[PET-MAD-S 1.6 (machine-learned potential)] orthorhombic LaYO3 [Pnma]: cell volume per atom = 15 Å³ per atom
[GGA-PBE] C54 TiSi2 [Fddd]: distance from Ti to its farthest first-shell neighbor = 2.786 angstrom
[optB88-vdW] ReSSe [P6_3mc]: lowest zone-centre optic mode frequency (negative when imaginary) = 23.42 cm^-1
[HSE06@PBE] MgHg2S2Se [P3m1]: calculated minimum direct band gap = 0.967 eV